* Ga2O3 (amorphous), O atom (bonded to 3 Ga; 3.62 Å from the defect) (the lower in shift of 2 such) at interstitial H (charge -1; as a hydroxyl; nearest metals Ga at 2.4 Å, Ga at 2.7 Å, Ga at 2.8 Å, Ga at 2.9 Å and Ga at 3.1 Å): r2SCAN (remark: not checked against measurements; a learned potential made the glass; metals trap two of the electrons, and in HSE06 such forms are almost never as stable as charge +1; without the cell's charged background, about 0.2 eV higher per unit of positive charge; with the core hole its sign may differ) initial-state O 1s core-level binding energy shift relative to the O average in the defect-free film 0.12 eV, ΔEB(O 1s, initial state) with respect to the same site in the defect-free cell 0.04 eV